Calculated properties

HSE06 run on C-type Y2O3, Y vacancy adjacent to Zr on the Y site, charge -1, spin 1/2, on the Y site with 6 O at a mean 2.28 Å and the Y site with 6 O at a mean 2.28 Å, about C1 symmetry, nucleus: Y with 6 O at 2.20 to 2.37 Å, 2.28 Å from the atom with the most spin (remark: this charge is never the stable one; the isotropic part lacks core polarization) finished: ⁸⁹Y Fermi contact coupling a_iso = 7.61 MHz, ⁸⁹Y dipolar hyperfine coupling constant T (A∥ = A_iso + 2T) = -0.16 MHz
HSE06 run on HfZrO4 in #7, Y on the Zr site adjacent to F on the O site, polar orthorhombic phase, Hf and Zr in alternate (001) planes, charge +1, spin 1/2, on the O site with 1 Hf and 2 Zr at a mean 2.11 Å, about C1 symmetry, nucleus: Y with 1 F at 2.20 Å and 6 O at 2.20 to 2.37 Å, part of the defect, 2.37 Å from the atom with the most spin (remark: a lower, rearranged state exists; the isotropic part lacks core polarization) finished: ⁸⁹Y Fermi contact coupling a_iso = 1.63 MHz, ⁸⁹Y dipolar hyperfine coupling constant T (A∥ = A_iso + 2T) = -0.55 MHz
DD-PBE0 on HSE06 geometries run on wurtzite AlN in #186, N vacancy adjacent to Y on the Al site, charge -2, spin 1/2, about Cs symmetry, nucleus: Y with 4 N at 2.22 to 2.90 Å, part of the defect and with the most spin (remark: hardly checked against measurements for such a metal; the orbital term is left out, and may be large; the isotropic part lacks core polarization) finished: ⁸⁹Y Fermi contact coupling a_iso = -20.7 MHz, ⁸⁹Y dipolar hyperfine coupling constant T (A∥ = A_iso + 2T) = -12.6 MHz